[PBEsol] RbGdO2 in R-3m, (11-20) surface, 3.5 Å film: ionization potential = 3.25 eV
[PBEsol] hexagonal B4 Ca1 Sc1 (11-20) surface in P6/mmm, no. 191, 4.8 Å film: surface energy = 2.51 J/m²
[PET-OMat-S (machine-learned potential)] orthorhombic Co6 Fe2 Ge1 Mn3 in Imm2, no. 44: shear modulus (Hill average) = 89.87 GPa, Young's modulus (Hill average) = 229.1 GPa, highest zone-centre vibration of the computed cell = 292.6 cm⁻¹, energy of mixing from Mn5Co6Ge and Fe5Co6Ge in the Immm structure = -5.779 meV/atom, Poisson's ratio (Hill average) = 0.275, longitudinal speed of sound in a polycrystal = 5.909 km/s
[LDA] tetragonal Ir1 Ni2 Rh1 (100) surface in I-4m2, no. 119, 7.2 Å film: density of states within about 0.2 eV of the Fermi level = 1.678 states/eV per atom